Computed values

Task: estimate the GGA-PBE result for a neutral vacancy on the cadmium sublattice in Ti2Cd in I4/mmm (27-atom supercell, Ti-rich conditions).
Answer: E_form 1.24 eV

Q: What does PET-OMat-S (machine-learned potential) give for a neutral Ni vacancy (site 3 of 4) in RuNiSi in Pm (24-atom cell, from the pure elements)?
A: The E_form is 1.31 eV.

Q: What does DFT-LDA give for the neutral oxygen interstitial in rutile zinc fluoride (24-atom supercell, Zn-rich conditions) (remark: doubtful: it includes the strain energy of another functional's geometry)?
A: The E_form is 2.37 eV.

Task: estimate the GGA-PBEsol result for a neutral vacancy on the bismuth sublattice in anti-ThCr2Si2-type La2BiO2 (vs. pure elements, 25 atoms/cell).
Answer: E_form 1.40 eV

Q: What does GGA-PBEsol give for the neutral lithium interstitial in SiC (silicon carbide) in I-4m2 (in-plane strain: +1% biaxial, plane: (001), cell size: 32 atoms, μ_Si at the Si-rich limit) (remark: doubtful: it includes the strain energy of another functional's geometry)?
A: The E_form is 1.69 eV.

Task: estimate the GGA-PBEsol result for a neutral vacancy on the hafnium sublattice in HfMoCN in P3m1 (vs. pure elements, 36 atoms/cell).
Answer: E_form 3.05 eV

Task: estimate the GGA-PBE result for a neutral vacancy on the barium sublattice (14-fold site) in Ba5Al5Pb in P-6m2 (vs. pure elements, 33 atoms/cell).
Answer: E_form 1.50 eV

Task: estimate the SCAN result for a neutral Si vacancy (site 2 of 2) in GeSi5N8 in I-4 (28-atom cell, from the pure elements) (remark: doubtful: it includes the strain energy of another functional's geometry).
Answer: E_form 10.05 eV

Q: What does r2SCAN meta-GGA give for a neutral vacancy on the phosphorus sublattice (next to 2 Al and 2 Ga) in InGaAlP3 in Imm2 (vs. pure elements, 30 atoms/cell) (remark: doubtful: it includes the strain energy of another functional's geometry)?
A: The E_form is 4.35 eV.

Task: estimate the GGA-PBE result for a neutral vacancy on the phosphorus sublattice in ordered GaP0.25As0.75 in I-42m (vs. pure elements, 32 atoms/cell).
Answer: E_form 3.05 eV

Q: What does PET-OMat-S (machine-learned potential) give for a neutral vacancy on the aluminum sublattice (next to 8 Al and 4 Ta) in Ta3Al5 in P4/mmm (32-atom supercell, Ta-rich conditions)?
A: The E_form is 1.15 eV.

Task: estimate the SevenNet-l3i5 (machine-learned potential) result for a neutral indium-on-gallium antisite in InGaMgO4 in R3m (vs. pure elements, 28 atoms/cell).
Answer: E_form 1.30 eV